polar orthorhombic (Pca21) Hf0.5Zr0.5O2 with Cd on 6.25% of the cation sites and compensating vacancies on 3.12% of the O sites, zero external stress, one special quasi-random Hf15Zr15Cd2O62 cell, domain-wall-free switching with interchange of the spacer and polar layers | HSE06 on r²SCAN+rVV10 geometries (remark: not checked against measurements) | polarization switching barrier 57.1 meV per formula unit
polar orthorhombic (Pca21) ZrO2 with Sc on 3.12% of the cation sites and F on 1.56% of the anion sites, zero external stress, one special quasi-random Zr31ScO63F cell, domain-wall-free switching with interchange of the spacer and polar layers | HSE06 on r²SCAN+rVV10 geometries (remark: not checked against measurements; may be too low, as this method's own top may lie elsewhere; another path to the same state is lower) | polarization switching barrier 52.1 meV per formula unit
wurtzite GaN with 41.7% Sc on the cation sublattice, film orientation (0001), biaxial strain -3%, one Ga28Sc20N48 SQS, switching path: uniform, via layered hexagonal | PBEsol (remark: not checked against measurements) | polarization switching barrier 441.7 meV per formula unit | E_reversed − E_initial (dopants fixed in place) -1.2 meV per formula unit
Ce-doped polar orthorhombic HfO2 (Pca2₁) with Ce on 6.25% of cation sites, (111) film, +3% biaxial strain, one Hf30Ce2O64 SQS, lowest-barrier unconstrained switching path found, 32 f.u. | HSE06 on r²SCAN+rVV10 geometries (remark: not checked against measurements) | polarization switching barrier 21.8 meV per formula unit
wurtzite Ga0.75Sc0.25N with 16.7% Gd on the cation sublattice, cell relaxed to zero stress, single Ga28Sc12Gd8N48 SQS, all units switched together via the layered hexagonal phase | PBEsol (remark: not checked against measurements) | polarization switching barrier 158.3 meV per formula unit | E_reversed − E_initial (dopants fixed in place) -4.5 meV per formula unit
Gd/Ta co-substituted Pca2₁ ZrO2 (Gd on 6.25% of cation sites, Ta on 6.25% of cation sites), zero external stress, one special quasi-random Zr28Gd2Ta2O64 cell, domain-wall-free switching with interchange of the spacer and polar layers | r2SCAN (remark: not checked against measurements) | polarization switching barrier 32.1 meV per formula unit | E_reversed − E_initial (dopants fixed in place) -2.4 meV per formula unit | Psp (half the switching charge along c) 51.0 μC/cm²
Zr-doped wurtzite GaN with Zr on 6.25% of cation sites and charge-compensating vacancies on 2.08% of cation sites, cell relaxed to zero stress, single Ga44Zr3N48 SQS, all units switched together via the layered hexagonal phase | PBEsol (remark: not checked against measurements) | polarization switching barrier 360.2 meV per formula unit | E_reversed − E_initial (dopants fixed in place) 2.0 meV per formula unit | Psp (half the switching charge along c) 127.6 μC/cm²
orthorhombic Pca2_1 HfO2:Al (6.25% of cation sites) with compensating vacancies on 1.56% and additional uncompensated vacancies on 1.56% of the O sites, zero external stress, single Hf30Al2O62 SQS cell, concerted ferroelectric switching by O migration across the cation layers via Pbcm | PBEsol (remark: not checked against measurements) | polarization switching barrier 157.1 meV per formula unit | E_reversed − E_initial (dopants fixed in place) 32.2 meV per formula unit | Psp (half the switching charge along c) 70.2 μC/cm²